| formula | space group | system | functional | remark | result |
|---|---|---|---|---|---|
| RuCp2 adsorbed on bare Si(111), with adatoms and rest atoms (2×2) | - | coverage 0.65 per nm², intact | r2SCAN+rVV10 | partly dissociated, with a bond stretched by over 18% | slab deformation energy 0.78 eV; deformation energy of the adsorbate 5.61 eV; interaction energy between the deformed adsorbate and the deformed surface -8.53 eV; nonlocal dispersion component of E_ads -0.60 eV |
| oxygen vacancy (V_O) in the vicinity of the Al₂O₃/Si(001) interface | - | 2.3 Å into the amorphous Al2O3 from interface 2, the lower (001) face of Si against Al2O3, at a site bonded to 3 Al, Fermi level at the VBM of Si, against O2 molecules | DFT-HSE06 | one site in one model; not checked against measurements | E_form(q = 0) 6.28 eV |
| β-Si₃N₄(0001) terminated with 6.0 NH₂ and 6.0 NH groups per nm² | - | reaction Ga-N-H* + AlMe3 → Ga-N-AlMe2* + CH4 (next cycle's ligand exchange; following N-H* + GaMe3 → N-GaMe2* + CH4 and then N-GaMe2* + NH3 → N-GaMe(NH2)* + CH4 and then N-GaMe(NH2)* + NH3 → N-Ga(NH2)2* + CH4; the grafted Ga is bonded to one N and one NH2 of the surface), 1.50 nm² cell | r2SCAN+rVV10 | - | final-state Al–N bond length (new bond) 1.77 angstrom |
| a-InGaZnO₄ surface at a coverage of 6.9 OH/nm² | - | band of the Ga-O stretch of OH bonded to Ga (the higher in wavenumber of 2 such; one mode per cell) at the reacting site before the step O-HfCl3* + H2O → O-HfCl2(OH)* + HCl (earlier: HfCl4 binds at O-H and loses Cl as HCl), 1.2 nm² cell | DFT-PBEsol | such values missed their lab check in r2SCAN+rVV10; one small patch, and a learned potential made the glass; other bonds also changed, which the equation doesn't show | harm. freq. 669 1/cm |
| the reaction ZrCpCl2* + AlH3Cl* → ZrHCpCl2* + AlH2Cl* on Al-terminated D023-ZrAl3(110) | - | - | rev-vdW-DF2 | this method missed its lab check | energy barrier measured from the isolated adsorbed reactants 0.98 eV |
| pristine aluminum (100) surface | - | recoil ejection of Al from the surface, kick along the outward normal to the Al atom, which has 12 Al-Al bonds to the surface and lies 2.03 Å below the highest atom, 1.27 nm² cell at 0 K, one trajectory after a recoil of 12.36 eV | r2SCAN molecular dynamics | - | mag. moment on the Al (atomic spheres, 118.74 fs) 0.00 Bohr magnetons; mag. moment on the Al (atomic spheres, 135.32 fs) 0.00 Bohr magnetons |
| α-Al₂O₃ | R-3c | germanium–oxygen defect pair (Ge_Al–Oᵢ), in its lowest form at each charge | DFT-HSE06 | the pair may not be bound; not checked against measurements | (+/-) thermodynamic transition level above the valence band edge 3.74 eV; pressure coefficient of the (+1/-1) charge transition level with respect to the valence band edge 3 meV/GPa; pressure coefficient of E_C − ε(+1/-1) 49 meV/GPa |
| amorphous In-Ga oxide (In:Ga = 2:1) | - | O atom (neighbours Ga at 1.85 Å (which has 4 O), In at 2.24 Å (5 O), In at 2.34 Å (5 O), In at 2.54 Å (6 O); 2.3 Å from the defect) at an O vacancy holding one H (charge +1; as H on metal; the missing O was bonded to 2 In and 2 Ga; nearest metals Ga at 1.8 Å, In at 2.2 Å, Ga at 2.3 Å, In at 2.4 Å and Ga at 3.4 Å) | HSE06 on r2SCAN geometries | such values missed their lab check; a learned potential made the glass; the structure isn't a minimum in HSE06 | oxygen-17 quadrupolar coupling C_Q -3.39 MHz; quadrupole asymmetry parameter η 0.75 |
| alpha-GaN | - | phosphorus–sulfur defect pair (PN–SN), charge +1, C1 symmetry, local vibrational mode: the 3rd highest of 3, mainly a stretch of Ga-P, in a phonon gap | RPBE at r2SCAN's lattice | its lab check passed, but had no case like this | harm. freq. 467 1/cm |
| Ag | Fm-3m | tin–vacancy pair moving on the silver sublattice, path: the lowest for long-range travel | DFT-r2SCAN | a rival form or path lies close; the same calculation in PBEsol missed its lab check | lowest principal value of the elastic dipole difference, saddle point minus orientation-averaged ground state (positive = expansive) -0.1 eV; middle eigenvalue of ΔP = P_saddle − ⟨P_ground state⟩, with ⟨ ⟩ the average over orientations (positive for lattice expansion) 0.6 eV; maximum eigenvalue of the elastic dipole difference P_saddle − ⟨P_gs⟩, with ⟨ ⟩ the average over orientations (positive = expansive) 5.6 eV |
| Al₀.₂₅Ga₀.₇₅N/SiO₂ heterostructure formed on the polar surfaces of Al₀.₂₅Ga₀.₇₅N | - | Ga atom (bonded to 3 N at 2.01 to 2.03 Å; 0.0 Å from the defect's centre; 0.5 Å into the Al0.25Ga0.75N from the interface at the metal face (0001) of Al0.25Ga0.75N) at a Ga dangling bond (backed by three N) (charge 0; spin moment 1 μB; 0.5 Å into the Al0.25Ga0.75N from the interface at the metal face (0001) of Al0.25Ga0.75N) in a stack | DFT-HSE06 | one small model of the interface | ground-state intrinsic atomic orbital (IAO) charge on the gallium atom 0.63 e |
| bare AlN(10-10) | - | C atom (bonded to O and Co, and to N of the surface) of intact adsorbed CoCp(CO)2, coverage 1.08 per nm² | r2SCAN ΔSCF on r2SCAN+rVV10 geometries | its lab check passed, but had no case like this; less sure, as electrons probably drifted into a level that the hole pulls down | C 1s BE (vs. E_vac of the adsorbate-free surface, one-point calibration to experiment) 292.10 eV |
| reaction Ru(CH2CHCH2)2(cod)* + O* → Ru(CH2CHCH2)(CH2CHCH)(cod)* + OH* on Ru(0001) precovered with 7.5 O per nm² | - | 1.59 nm² cell, cod: 1,5-cyclooctadiene | RPBE//rev-vdW-DF2 | the clean surface's cell may differ in width | change in transition-state energy from the clean surface, with both energies relative to the gas 0.63 eV |
| bare cubic TaN(100), distorted | - | reaction MoO2Cl2 → MoO2Cl* + Cl* (dissociative adsorption), 1.54 nm² cell | r2SCAN+rVV10 | not checked against measurements; its electronic state is in doubt; the ideal slab's distortion is peculiar to this cell | reaction energy for the lowest-energy site found, from separated reactants to product -5.79 eV |
| the gas-phase dissociative ionization e⁻ + AlH2(NiPr2) → AlH(NiPr2) + H⁺ + 2 e⁻ | - | - | CCSD(T)//ωB97X-D3(BJ) | not checked against measurements | thermochemical threshold at 0 K 17.25 eV |
| monolayer SnGeSSe in the SnS structure (Ge, S above, Sn, Se below) | - | uniform polarization reversal at fixed lattice | DFT-PBEsol | not checked against measurements | ferroelectric switching barrier 145.08 meV per 4-atom cell |
| Rh(PF₃)₂* fragmentation step giving Rh(PF₃)* + PF₃* on an Rh(100) slab | - | - | harmonic transition-state theory on rev-vdW-DF2 | this method missed its lab check on barriers; a ligand is bound by another atom than usual; an earlier saddle may be higher | lg(k_fwd/s⁻¹) at 200 °C 11.4; lg(k_fwd/s⁻¹) at 300 °C 11.6; lg(k_fwd/s⁻¹) at 400 °C 11.7; log10(k_rev/s⁻¹) at 300 °C, per site at unit coverages 10.5 |
| reaction Mo(CH2CHCH2)Cp(CO)2* + H* → Mo(CH2CHCH2)(CO)2* + CpH* on Mo(110) precovered with 11.4 H per nm² | - | 1.75 nm² cell | harmonic transition-state theory on optB88-vdW//rev-vdW-DF2 | the same calculation in rev-vdW-DF2 missed its lab check on clean surfaces' barriers; an adsorbed state may be short-lived; the barrier may be too high, as the path starts above the reactants' lowest state; only an estimate, as no saddle converged; may be too fast, as any rise to the separated fragments isn't counted | log10 of the forward reaction rate per site in s⁻¹ at unit coverages and 200 °C -15.3; log10 of the forward reaction rate per site in s⁻¹ at unit coverages and 300 °C -10.0; log10 of the forward reaction rate per site in s⁻¹ at unit coverages and 400 °C -6.3 |
| rutile GeO₂ | - | ruthenium substituting for germanium (RuGe), charge +1, spin 3/2, about D2h symmetry, nucleus: Ge with 6 O at 1.85 to 1.91 Å, 2.93 Å from the atom with the most spin, mean of 2 alike | PBEsol on HSE06 geometries | not a gapped ground state in this method | e²qQ/h of ⁷³Ge 12.8 MHz; ∫(ρ↑ − ρ↓) dV over the atom's Voronoi cell 0.014 electrons |
| ordered Ga₀.₂₅Al₀.₇₅P | P-43m | antimony substituting for gallium (SbGa), an ordered alloy | DD-RSH-CAM | a charge may not be stable | lowest thermodynamically stable charge state -1 e |
| C | Fd-3m | interstitial Cu, charge -2, 1 unpaired electron | DFT-r2SCAN | - | shortest Cu–C interatomic distance 1.71 angstrom; spring constant for stretching between copper and the closest carbon atom 26.1 eV/Å²; 2nd shortest Cu-C interatomic distance around Cu 1.78 angstrom; k_stretch(Cu–C) for the 2nd closest C atom to Cu 21.7 eV/Å²; Cu–C distance (3rd nearest C atom) 1.80 angstrom; Cu–C bond-stretching force constant k (3rd closest C atom) 20.2 eV/Å² |
| RhAl | Pm-3m | randomly distributed substitutional W on Rh sites, 11.8 per 100 lattice sites, or 24% of the Rh sites, atoms at rest, averaged over directions | r2SCAN + Kubo-Greenwood on PBEsol geometries | - | electrical resistivity in the T → 0 limit 153 μΩ·cm; residual resistivity per unit defect concentration 13 μΩ cm per % of sites |
| a-In–Ga–Zn–O with cation ratio In:Ga:Zn = 3:2:1 | - | O atom (bonded to 3 In and 2 Zn at 2.06 to 2.51 Å), defect-free, quenched sample 6 | r2SCAN with semicore states | such values missed their lab check; a learned potential made the glass; the sign means little, as η is near 1 | oxygen-17 quadrupolar coupling C_Q -1.27 MHz |
| interstitial H in the GeO₂/Ge(111) interface region | - | 2.9 Å into the Ge from interface 1, bonded to 1 Ge at charge +1, bonded to 1 Ge at charge -1 | TASK | one site in one model; one charge is only metastable; its depth differs with its charge; the same calculation in HSE06 missed its lab check | thermodynamic transition level ε(+1/0) relative to the Ge valence band maximum -0.17 eV |